Sr4GeP (P4/mmm) by DFT (r2SCAN) => mean Bader atomic volume of strontium 23.8 Å³, mean Bader atomic volume of germanium 61.3 Å³, mean Bader atomic volume of phosphorus 49.7 Å³
Ni₅Pt₆ intermetallic (P1) by DFT (r2SCAN) => mean Bader atomic volume of nickel 10.4 Å³, mean Bader atomic volume of platinum 16.1 Å³